DFT results

[r2SCAN with spin–orbit coupling] monoclinic barium lanthanum protactinium arsenide Ba2LaPaAs4 (space group No. 10): valence spin splitting = 0.00 meV, valence spin splitting coefficient α = 0.00 eV Å, conduction spin splitting = 0.00 meV, conduction spin splitting coefficient α = 0.00 eV Å
[r²SCAN] tetragonal rubidium gold neptunium oxide Rb2AuNpO6 (space group No. 139): computed band gap = 0.78 eV
[r²SCAN] orthorhombic thorium rhenium silicide ThRe4Si2 (space group No. 58): bulk modulus = 231 GPa
[r2SCAN+rVV10] orthorhombic zirconium bismuth antimonide Zr3Bi2Sb (space group No. 63): interband ε2 (3 eV) = 16, interband ε2 (5 eV) = 11
[r2SCAN+rVV10] tetragonal C8H4CuN4NiS4 (space group No. 131): width of hyperbolic range = 0.23 eV, mean interband ε2 from 800 to 2500 nm = 1.6
[r²SCAN] rhombohedral lithium iridium oxide Li8IrO6 (space group No. 148): electrons per atom (filled shells, Ir 5d) = 6.8, band centre from the valence band top (filled shells, Ir 5d) = -3.43 eV, electrons per atom (filled shells, O 2p) = 5.3, band centre from the valence band top (filled shells, O 2p) = -3.57 eV
[r²SCAN] cubic ordered Hg0.25Zn0.75S (space group No. 215): electron density of states mass = 0.17 m_e, effective density of conduction states at 300 K = 1.7e+18 per cm³, distance to the next conduction band = 1.58 eV, hole mass = 0.89 m_e, hole density of states mass = 2.7 m_e, effective density of valence states at 300 K = 1.1e+20 per cm³
[r2SCAN+rVV10] tetragonal La4PSe3 (space group No. 139): permittivity at 633 nm (ε1) = 1.5, permittivity at 633 nm (ε2) = 1.7